Calculated properties

| compound | method | remark | energy change on moving the defect from bulk IrAl to the boundary (negative if energetically favourable) [eV] |
|---|---|---|---|
| diffusion of the pair of substitutional Ta and a vacancy on Al sites along the Σ5 (310)[001] symmetric tilt grain boundary in CsCl-type IrAl | RPBE | not checked against measurements | -1.03 |